First-principles data

Task: estimate the HSE06 result for the O-site N dopant in amorphous InGaZnO (In/Ga/Zn = 1/3/2) (at an O site originally bonded to Ga at 1.84 Å, Zn at 1.98 Å, Ga at 2.01 Å, Zn at 2.16 Å) (remark: a learned potential made the glass; not checked against measurements, and a related check on crystals missed; a single hole may be bound too weakly; one site in one model).
Answer: transition level below conduction band (+1/0) 0.65 eV, transition level below conduction band (0/-1) 1.42 eV, transition level above valence band (+1/0) 2.19 eV and transition level above valence band (0/-1) 1.42 eV

Q: What does r²SCAN give for a substitutional nitrogen impurity (N_O) in an amorphous oxide of Ga and Zn in the atomic ratio 2:1 (at an O site originally bonded to Ga at 1.81 Å, Ga at 1.88 Å, Zn at 1.99 Å) (remark: a learned potential made the glass; not checked against measurements, and a related check on crystals missed; the RPA puts such levels lower in energy; one site in one model)?
A: The transition level below conduction band (+1/-1) is 1.04 eV.

Task: estimate the HISS result for two H sitting in one O vacancy of amorphous In-Ga-Zn oxide having In:Ga:Zn = 1:1:2 (mean over sites) (remark: a learned potential made the glass; not checked against measurements).
Answer: transition level below conduction band (+2/0) 0.03 eV and transition level below conduction band (+2/0, after any downhill hop at each charge) 0.06 eV

Q: What does HISS give for an O vacancy in amorphous InGaZnO4 of low density (4.75 g/cm³) (168-atom sample no. 5) (remark: a learned potential made the glass; not checked against measurements)?
A: The transition level below conduction band (+2/0, between each charge's most stable site) is 0.46 eV.